{"compound": "Li2CuNpS4", "space_group": "No. 10", "method": "DFT (r2SCAN)", "Cu spin moment magnitude (with SOC) [μB]": 0.35, "Np spin moment magnitude (with SOC) [μB]": 2.65, "S spin moment magnitude (with SOC) [μB]": 0.12}
{"compound": "RbTlAgF6", "space_group": "No. 5", "method": "DFT (r2SCAN)", "Ag spin moment magnitude (with SOC) [μB]": 0.58, "net spin magnetic moment including spin–orbit interaction [μB per formula unit]": 0.99}
{"compound": "Li6ReO6", "space_group": "No. 2", "method": "DFT (r2SCAN)", "Re spin moment magnitude (with SOC) [μB]": 0.41, "net spin magnetic moment including spin–orbit interaction [μB per formula unit]": 0.96}
{"compound": "Pu(OH)2Cl", "space_group": "No. 11", "method": "r²SCAN+U", "Pu spin moment magnitude (with SOC) [μB]": 4.32}
{"compound": "C12H36Cl2P4W", "space_group": "No. 121", "method": "r²SCAN+rVV10", "W spin moment magnitude (with SOC) [μB]": 1.02, "net spin magnetic moment including spin–orbit interaction [μB per formula unit]": 1.98}
{"compound": "HfNi2B4", "space_group": "Immm", "method": "DFT (r2SCAN)", "Ni spin moment magnitude (with SOC) [μB]": 0.16, "net spin magnetic moment including spin–orbit interaction [μB per formula unit]": 0.38}
{"compound": "K2RuOs3O12", "space_group": "No. 5", "method": "DFT (r2SCAN)", "Ru spin moment magnitude (with SOC) [μB]": 1.00, "Os spin moment magnitude (with SOC) [μB]": 0.55}
{"compound": "Li3Ce2US6", "space_group": "No. 12", "method": "DFT (r2SCAN)", "Ce spin moment magnitude (with SOC) [μB]": 1.00, "U spin moment magnitude (with SOC) [μB]": 2.33}
{"compound": "Li4NiSbO6", "space_group": "No. 5", "method": "r²SCAN+U", "Ni spin moment magnitude (with SOC) [μB]": 0.98}
{"compound": "MnSn2O6", "space_group": "No. 136", "method": "r²SCAN+U", "Mn spin moment magnitude (with SOC) [μB]": 2.66, "net spin magnetic moment including spin–orbit interaction [μB per formula unit]": 3.00}
{"compound": "RbNa2NpCl6", "space_group": "R3", "method": "r²SCAN+rVV10", "Np spin moment magnitude (with SOC) [μB]": 3.56, "net spin magnetic moment including spin–orbit interaction [μB per formula unit]": 3.88}
{"compound": "Li2PbOsCl8", "space_group": "No. 2", "method": "r²SCAN+rVV10", "Os spin moment magnitude (with SOC) [μB]": 1.06}